First-principles data

Calculations on Ti4GeSiC2 (P-6m2, no. 187) with r2SCAN yield a ⟨q_Bader⟩(Ti) of 1.54 e, a ⟨q_Bader⟩(Ge) of -1.02 e, a ⟨q_Bader⟩(Si) of -1.08 e and a ⟨q_Bader⟩(C) of -2.02 e.
With r2SCAN + spin-orbit coupling, we obtain for CsRbAuBr (R3m, no. 160) a spin splitting ΔE_VB of 29 meV and a CB spin splitting of 0.00 meV.
With r2SCAN, we obtain for NaCl-type HoS a real part of the dielectric function at 633 nm of -8.8 and an imaginary part of the dielectric function at 633 nm of 1.8.
With r2SCAN, we obtain for Mg2RhAl (P4mm, no. 99) a computed band-gap energy of 0.0 eV.
Calculations on MgZr5P6 (C2/m) with r2SCAN yield a wavelength at the reflectance minimum of 640 nm and a minimum reflectance of the dip of 35 %.
Calculations on Rb2SrMgI6 (R-3, no. 148) with r2SCAN+rVV10 yield a modulus of the strontium nuclear quadrupole coupling e²Qq/h of 11.1 MHz, a max. NQR freq. (Sr) of 1.86 MHz, an electric field gradient (EFG) V_zz at magnesium nuclei of 0.09 ×10²¹ V/m², an asymmetry parameter of the electric field gradient at Mg of 0.00, a modulus of the magnesium nuclear quadrupole coupling e²Qq/h of 0.435 MHz and a max. NQR freq. (Mg) of 0.131 MHz.
Calculations on Cs2RbCoF6 (Immm, no. 71) with r2SCAN+U shifted to the HSE06 gap yield a long-wavelength limit of the optical refractive index n_∞ of 1.53, an optical dielectric constant of 2.33, a n(589 nm) of 1.54, an Abbe no. of 50, a photon energy at which the direct absorption coefficient reaches 1 μm⁻¹ of 4.25 eV and a computed energy difference ΔE (absorption onset minus band gap) of 0.08 eV.
With r2SCAN, we obtain for Ir2TiSn (I4/mmm, no. 139) an average Bader volume of Ir of 19.5 Å3, an average Bader volume of Ti of 9.2 Å3 and an average Bader volume of Sn of 14.7 Å3.
Calculations on Na2Ni(SeO4)2·2H2O (P-1) with HSE06 yield a computed lowest direct bandgap of 5.35 eV.
With r2SCAN, we obtain for FeIr4Al3 (P4/mmm, no. 123) a computed band gap with SOC of 0.00 eV.
With r2SCAN+rVV10, we obtain for C16H17NSi (P21/m, no. 11) an E_f of -0.1 eV atom⁻¹.
Calculations on W11MoO36 (Pmmm, no. 47) with r2SCAN yield a conduction-band density-of-states effective mass of 0.88 mₑ, an effective DOS N_c (T = 300 K) of 2.1e+19 cm⁻³, an energy difference between the first and second conduction bands of 0.02 eV, an effective mass of holes of 2.4 mₑ, a m*_DOS,h of 5.7 mₑ and a valence-band effective DOS at 300 K of 3.4e+20 cm⁻³.
With r2SCAN, we obtain for CaY2Al9 (R-3m, no. 166) a real part of the dielectric function at 633 nm of -13 and an imaginary part of the dielectric function at 633 nm of 27.
With r2SCAN+U, we obtain for BaAgNiF6 (C2) an energy offset ΔE to the next same-spin valence band of 0.21 eV.
Calculations on Sr3CuTa2O9 (C2/m, no. 12) with r2SCAN (remark: elastically unstable) yield a 46 component of the elastic stiffness tensor in Voigt notation of 82.1 GPa.
Calculations on Ti4GaAl (P4/mmm) with r2SCAN yield an E_f of -0.3 eV atom⁻¹.
With r2SCAN+rVV10, we obtain for C4H8Br2CdN8 (P21/c) an average Bader volume of Cd of 16.0 Å3, an average Bader volume of C of 5.6 Å3, an average Bader volume of N of 17.0 Å3, an average Bader volume of H of 3.1 Å3 and an average Bader volume of Br of 37.5 Å3.
Calculations on CrRhP (Pnma, no. 62) with r2SCAN yield an electric field gradient (EFG) V_zz at chromium nuclei of -1.37 ×10²¹ V/m², an asymmetry parameter of the electric field gradient at Cr of 0.89, a modulus of the chromium nuclear quadrupole coupling e²Qq/h of 4.98 MHz, a max. NQR freq. (Cr) of 2.80 MHz, an electric field gradient (EFG) V_zz at rhodium nuclei of 3.61 ×10²¹ V/m² and an asymmetry parameter of the electric field gradient at Rh of 0.66.
Calculations on Ti3RuTe6 (R-3, no. 148) with r2SCAN yield a number of 5p electrons per tellurium atom in filled states of 4.3 and a band center ε_5p − E_F of occupied Te states of -3.55 eV.
With r2SCAN, we obtain for K2NaPuF8 (I4/mmm, no. 139) a hole effective mass m_h* in the (001) plane of 21 mₑ.
Calculations on Mg4ZnGa3 (P4/mmm, no. 123) with r2SCAN yield a resistivity–mean free path product along the worst axis of 9.66 ×10⁻¹⁶ Ω m².
With r2SCAN+rVV10, we obtain for KNaMg2Sb2 (P4mm, no. 99) an effective mass of electrons in the (001) plane of 0.68 mₑ and an electron effective mass along [001] of 0.40 mₑ.
With r2SCAN, we obtain for Sr2Zn3Al4Ge (P-4m2, no. 115) a density of states at the Fermi level of 0.28 per eV per atom.
Calculations on LaFeGe2 (P-1, no. 2) with r2SCAN yield an average Bader volume of La of 22.3 Å3, an average Bader volume of Fe of 14.2 Å3 and an average Bader volume of Ge of 22.2 Å3.